{"compound": "single fluorine atom on a suspended single-layer 1H-WSe2 membrane with one selenium atom missing from its upper side", "system": "landing site when arriving from above", "method": "r2SCAN+rVV10", "calculated electronic bandgap at the Gamma point (periodic sheet, 80 atoms) [eV]": 0.94}
{"compound": "one B atom on free-standing monolayer h-BN with a four-atom hole (one B and its three neighbours)", "system": "at the transition state for permeation", "method": "r2SCAN+rVV10", "remark": "bonds of the sheet break open; changing places with one of the sheet's atoms may be far easier", "calculated electronic bandgap at the Gamma point (periodic sheet, 68 atoms) [eV]": 1.69}
{"compound": "one Ne atom on free-standing pristine monolayer InSe", "system": "at its equilibrium site within the opening", "method": "HSE06-D3(BJ) on r2SCAN+rVV10 geometries", "calculated electronic bandgap at the Gamma point (periodic sheet, 64 atoms) [eV]": 2.39}
{"compound": "one HF molecule on suspended single-layer hexagonal BN containing an 16-atom vacancy of four rings fused as in pyrene, with 10 edge atoms each passivated by a single H", "system": "penetration transition state, optimized defect has two distinct faces, one denoted upper", "method": "HSE06-D3(BJ) on r2SCAN+rVV10 geometries", "calculated electronic bandgap at the Gamma point (periodic sheet, 122 atoms) [eV]": 5.63}